DFT results

Substitutional Au on the Pd site in CoPt2Pd (P4/mmm) (1 in 8) was studied in MS0 (remark: doubtful), where its total magnetic moment per cell equals 20.16 μ_B.

A neutral Cu interstitial in CsKMg2Sb2 (P4mm) (24-atom cell) was studied in r²SCAN, where its total magnetic moment per cell equals 1 μ_B and its maximum local spin moment equals 0.125 μ_B.

Within r²SCAN+D3(BJ), substitutional Se on the O site (2-fold site) in CuSO3 (C2/m) (1 in 18) is found to have a total magnetic moment per cell of 0.000 μ_B and a maximum local spin moment of 0.621 μ_B.

Substitutional Ru on the In site (site 1 of 7) in In7P4As3 (R3m) (1 in 21) was studied in GGA-PBEsol (remark: doubtful: it relaxed to a cell whose proportions differ from the given one's by over 8%), where its total magnetic moment per cell equals 0.556 μ_B and its maximum local spin moment equals 0.230 μ_B.